Calculated properties

| Compound | System | Functional | Remark | IAO-derived net atomic charge q(F) in the ground state [e] |
|---|---|---|---|---|
| SiO₂/Si(001) stack | added F atom (bonded to 1 Si at 1.58 Å; 3.0 Å into the amorphous SiO2 from the interface) at a regular Si-Si bond with added 2 F (charge 0; 1.1 Å into the amorphous SiO2 from the interface) in a stack | HSE06 | one small model of the interface; atoms move off their sites | -0.54 |
| bixbyite-In₂O₃(001)/a-Al₂O₃ heterostructure | added F atom (bonded to 1 Al at 1.73 Å; 1.4 Å into the amorphous Al2O3 from the interface) at an O vacancy with added F (charge +1; 1.4 Å into the amorphous Al2O3 from the interface) in a stack | HSE06 | one small model of the interface | -0.54 |